[harmonic transition-state theory on optB88-vdW//rev-vdW-DF2] surface step SiCl3OC(CH3)(CHC(CH3)(O))* → SiCl2OC(CH3)(CHC(CH3)(O))* + Cl* on the Si-terminated CoSi2(111) surface (remark: the same calculation in rev-vdW-DF2 missed its lab check on barriers): log10 of the backward rate constant in s⁻¹ (300 °C, per site at unit coverages) = -2.6, log10 of the reaction probability per collision from the gas (300 °C) = -5.3
[r2SCAN+rVV10] clean Si0.75Ge0.25(001)-2×1, strained to the lattice of Si (−1.0%), reaction SiH2Cl2(g) → SiHCl2* + H* (dissociative adsorption; SiHCl2 goes to the Ge atom and H to the Si atom) at the two atoms of one dimer (bare Si and bare Ge), 2.36 nm² cell (remark: one random arrangement of the alloy): zero-point correction to the activation barrier (from the adsorbed state) = -0.02 eV, zero-point correction to the transition-state energy (relative to the separated reactants) = -0.01 eV, zero-point correction to the adsorption energy before reaction = 0.01 eV, zero-point correction to the reaction energy (from the separated reactants to the product) = 0.02 eV
[r2SCAN meta-GGA] NiSi (MnP-type), (111) twin boundary, As on Si site, substitutional at the most open Si site, one solute per 1.14 nm² (remark: not checked against measurements): segregation energy from a substitutional site in bulk NiSi (negative if bound) = -0.22 eV
[r2SCAN+rVV10] a free-standing (101) film of 12 cation layers cut from non-polar orthorhombic (Pbcn) Hf0.5Zr0.5O2, indexed on a 4.9 × 5.7 × 5.2 Å cell, Hf and Zr in alternate planes, bare (remark: not checked against measurements): spacing between cation layers 7 and 8 (counted from the face with the higher vacuum level) = 1.746 Å, spacing between cation layers 8 and 9 (counted from the face with the higher vacuum level) = 1.874 Å, spacing between cation layers 9 and 10 (counted from the face with the higher vacuum level) = 1.650 Å, spacing between cation layers 10 and 11 (counted from the face with the higher vacuum level) = 2.111 Å, spacing between cation layers 11 and 12 (counted from the face with the higher vacuum level) = 1.207 Å
[PBEsol ΔSCF on r2SCAN+rVV10 geometries] bare RuAl(110), O atom (in Cl2MoO2; bonded to Mo, and to Al of the surface) of reacted MoO2Cl2 (split into Cl2MoO (on Al and Ru) and O (on Al and Ru)), coverage 1.00 per nm² (remark: not checked against measurements; other products may be lower): core-level O 1s binding-energy shift (relative to O bonded to Mo in gaseous MoO2Cl2, after adding the adsorbate-free surface's work function) = -3.28 eV
[r2SCAN-D4/SMD//B3LYP-D4 with 12 explicit outer waters] the aqueous equilibrium [Ti(H2O)6]³⁺ + Cl⁻ ⇌ [TiCl(H2O)5]²⁺ + H2O (remark: the same calculation in ωB97M-V/SMD missed its lab check; the method's mean absolute error on like measurements is 1.9 log units): log10 of the binding constant at 25 °C = -3.0
[HISS] interstitial H in amorphous In-Ga-Zn oxide (In:Ga:Zn = 3:2:1) (remark: a learned potential made the glass; not checked against measurements; some of its traps are shallow in r2SCAN, and may ionise in a larger cell): standard deviation over sites of the energy as a hydroxyl beside two trapped electrons less that as a hydride (charge -1) = 0.53 eV
[r2SCAN ΔSCF on r2SCAN+rVV10 geometries] pristine α-Al2O3(0001), Cl atom (bonded to Al of the surface; Cl-surface Al 2.12 Å) of reacted SiH2Cl2 (split into SiH2 (on O) and 2 × Cl (on Al)), at a coverage of 0.73/nm² (remark: not checked against measurements; other products may be lower): core-level Cl 2p3/2 binding-energy shift (relative to Cl bonded to Si in gaseous SiH2Cl2) = -3.05 eV, initial-state part of the Cl 2p3/2 shift (relative to Cl bonded to Si in gaseous SiH2Cl2) = -2.05 eV, final-state (screening) part of the Cl 2p3/2 shift (relative to Cl bonded to Si in gaseous SiH2Cl2) = -1.00 eV
[r2SCAN+rVV10 on rescaled r2SCAN geometries] scandium trialuminide [#221], C bound to the Al vacancy, carbon with 3 Al and 2 Sc in its coordination shell (remark: not checked against measurements): binding energy of interstitial C to the vacancy (positive if they attract, without zero-point energy) = 0.11 eV, binding energy of interstitial C to the vacancy (positive if they attract, with zero-point energy from r2SCAN) = 0.11 eV
[r2SCAN + defect scattering theory] niobium metal [#229], substitutional Mn dopant (remark: it's magnetic in only some functionals): residual resistivity in the dilute limit = 2.58 μΩ cm per at.%
[transition-state theory on optB88-vdW//r2SCAN+rVV10] clean (111) surface of copper, tricarbonyl(trimethylenemethane)ruthenium adsorbed on a full inhibitor layer of iodoethane (bound by EtI → C2H5* + I*; 2.7 per nm²), 1.48 nm² periodic slab model (remark: not checked against measurements; with estimated vibrations): log10 of the rate constant of molecular desorption in s⁻¹ (150 °C) = 12.5
[PBEsol on HSE06 geometries] wurtzite zinc(II) oxide [#186], O-site P, charge 0, spin 1/2, about C1 symmetry, nucleus: O with 4 Zn at 1.97 to 1.98 Å, 3.22 Å from the atom with the most spin: isotropic ¹⁷O hyperfine coupling a = -19.1 MHz, axial ¹⁷O hyperfine coupling b (A∥ = a + 2b) = -10.7 MHz, quadrupole coupling eQVzz/h of ¹⁷O = -0.71 MHz, net spin on the atom (in its Voronoi cell) = 0.070 electrons
[ωB97M-V//ωB97X-D3(BJ)] gas-phase dissociation dmap⁺ (rearranged) → (CH3)2NCH2CHO⁺ + CH3, parent molecule: 1-dimethylamino-2-propoxyl radical (remark: not checked against measurements): dissociation energy at 0 K = 3.53 eV
[r2SCAN-D4//ωB97X-D3(BJ)] gaseous NbO(OH)2, name: dihydroxooxoniobium (remark: not checked against measurements): vertical ionization energy = 7.88 eV, adiabatic ionization energy = 7.55 eV, vertical electron affinity = 0.60 eV, adiabatic electron affinity = 0.78 eV, anion vertical detachment energy = 0.83 eV
[RPBE on rescaled PBEsol geometries] platinum [#225], free-standing [110] nanowire (d = 0.74 nm), 8 atoms/cell (remark: functionals differ widely on its moments): density of states at the Fermi level = 1.77 states/(eV atom)
[rev-vdW-DF2] reaction WOF4(g) + 5 SiH2Cl2(g) → WSi2(s) + 2 SiF2(g) + SiO(g) + 10 HCl(g) (remark: this method missed its lab check, putting depositions too far uphill): electronic reaction energy = 7.79 eV, reaction free energy with each gas at 1 bar (200 °C) = 3.10 eV, reaction free energy with each gas at 1 bar (300 °C) = 2.19 eV, reaction free energy with each gas at 1 bar (400 °C) = 1.28 eV